Computed values

Compound, Space group, Theory, Remark, Electron effective mass m* [m0]
LiScPtSn, F-43m, MVS, "doubtful: the run may have ended in a false, metastable or unconverged electronic or spin state", 1.40